DFT results

Crystal  Space group  System  Method  Result
rock salt hafnium(III) nitride  -  -  revPBE  near-Fermi-level density of states (DOS, window half-width ≈ 0.2 eV) 0.314 states/eV per atom; average electron speed at the Fermi level 10.62 10⁵ m/s
CuZnO2  P-4m2  -  SevenNet-0 (machine-learned potential)  formation energy per atom -0.92 eV per atom
Hf₂TiSe₃Te₃  -  ultrathin sheet, biaxial in-plane strain ε = +0.5%  DFT-r2SCAN  work function φ 5.03 eV
TiNbGe₄  #38  -  DFT-PBE  near-Fermi-level density of states (DOS, window half-width ≈ 0.2 eV) 0.562 states/eV per atom